Calculated properties

Within N12, intermetallic Mg5AgSn4 (space group P4/mmm, no. 123) (remark: doubtful) is found to have a density of states within about 0.4 eV of the Fermi level of 0.436 states/eV per atom. Ta3Si5C8 (space group Pm, no. 6) was studied in r2SCAN, where its density of states within about 0.4 eV of the Fermi level equals 0.318 states/eV per atom.